Calculated properties

crystal  system  functional  remark  result
wz-Al0.67Sc0.33N with a cation-site Y concentration of 16.7%  (0001) thin film under 0% biaxial strain, one quasirandom Al24Sc16Y8N48 supercell  DFT-r2SCAN  not checked against measurements  ε_⊥^S (static, E ⊥ c) 10.68; static relative permittivity ε_r along c at constant strain 15.66
wz-Al0.83Sc0.17N with a cation-site Lu concentration of 16.7%  fully relaxed Al32Sc8Lu8N48 supercell, one special quasi-random structure  DFT-HSE06  -  ε_⊥^S (static, E ⊥ c) 9.29; static relative permittivity ε_r along c at constant strain 12.30
wurtzite AlN with Y on 33.3% of the cation sites  stress-free, one quasi-random Al32Y16N48 cell  DFT-PBEsol  -  ε_⊥^S (static, E ⊥ c) 10.90; static relative permittivity ε_r along c at constant strain 14.58
(Ca, Si)-codoped w-GaN with Ca on 25% and Si on 25% of cation sites  fully relaxed Ga24Ca12Si12N48 supercell, one special quasi-random structure  r2SCAN+rVV10  not checked against measurements  ε_⊥^S (static, E ⊥ c) 11.07; static relative permittivity ε_r along c at constant strain 11.91
wz-BeO with a cation-site Zn concentration of 50%  fully relaxed Be24Zn24O48 supercell, one special quasi-random structure  DFT (LDA)  not checked against measurements  ε_⊥^S (static, E ⊥ c) 8.43; static relative permittivity ε_r along c at constant strain 9.17; optical dielectric constant normal to the c-axis 3.78; optical dielectric constant along the c-axis 3.87
wurtzite AlN with Sc on 16.7% of the cation sites  stress-free, one quasi-random Al40Sc8N48 cell  DFT (LDA)  -  ε_⊥^S (static, E ⊥ c) 8.95; static relative permittivity ε_r along c at constant strain 11.41
(Ca, Zr)-codoped w-AlN with Ca on 16.7% and Zr on 16.7% of cation sites  (0001) thin film under +2% biaxial strain, one quasirandom Al32Ca8Zr8N48 supercell  DFT (LDA)  not checked against measurements  ε_⊥^S (static, E ⊥ c) 10.93; static relative permittivity ε_r along c at constant strain 14.72
wz-BeO with a cation-site Mg concentration of 25%  fully relaxed Be36Mg12O48 supercell, one special quasi-random structure  DFT (LDA)  not checked against measurements  ε_⊥^S (static, E ⊥ c) 7.34; static relative permittivity ε_r along c at constant strain 8.86; optical dielectric constant normal to the c-axis 3.09; optical dielectric constant along the c-axis 3.14
wurtzite Al0.67Sc0.33N with Si on 12.5% of the cation sites and compensating vacancies on 4.17% of the cation sites  stress-free, one quasi-random Al24Sc16Si6N48 cell  DFT-r2SCAN  -  ε_⊥^S (static, E ⊥ c) 9.87; static relative permittivity ε_r along c at constant strain 12.81
(Mg, Hf)-codoped w-GaN with Mg on 8.33% and Hf on 8.33% of cation sites  fully relaxed Ga40Mg4Hf4N48 supercell, one special quasi-random structure  DFT (LDA)  not checked against measurements  ε_⊥^S (static, E ⊥ c) 10.11; static relative permittivity ε_r along c at constant strain 12.22
wurtzite-type AlN with scandium on 41.7% of the cation sites, segregated to every second (0001) plane  Al28Sc20N48 supercell, cell shape and volume relaxed to zero stress  DFT-HSE06  -  ε_⊥^S (static, E ⊥ c) 9.84; static relative permittivity ε_r along c at constant strain 11.68
wz-GaN with a cation-site Lu concentration of 50%  fully relaxed Ga24Lu24N48 supercell, one special quasi-random structure  r2SCAN+rVV10  not checked against measurements  ε_⊥^S (static, E ⊥ c) 10.83; static relative permittivity ε_r along c at constant strain 14.44
(Ca, Ta)-codoped w-GaN with Ca on 4.17% and Ta on 2.08% of cation sites  fully relaxed Ga45Ca2TaN48 supercell, one special quasi-random structure  DFT-r2SCAN  not checked against measurements  ε_⊥^S (static, E ⊥ c) 10.00; static relative permittivity ε_r along c at constant strain 11.18
wurtzite Al0.67Sc0.33N with Mg on 4.17% of the cation sites and Hf on 4.17% of the cation sites  stress-free, one quasi-random Al28Sc16Hf2Mg2N48 cell  DFT-PBEsol  -  ε_⊥^S (static, E ⊥ c) 10.17; static relative permittivity ε_r along c at constant strain 14.81
wurtzite GaN with Zn on 8.33% of the cation sites and Si on 8.33% of the cation sites  (0001) film at -2% biaxial strain, one quasi-random Ga40Zn4Si4N48 cell  DFT (LDA)  not checked against measurements  ε_⊥^S (static, E ⊥ c) 9.47; static relative permittivity ε_r along c at constant strain 10.84
wz-Al0.75Sc0.25N with a cation-site Ga concentration of 8.33%  (0001) thin film under 0% biaxial strain, one quasirandom Al32Sc12Ga4N48 supercell  r2SCAN+rVV10  not checked against measurements  ε_⊥^S (static, E ⊥ c) 9.20; static relative permittivity ε_r along c at constant strain 11.97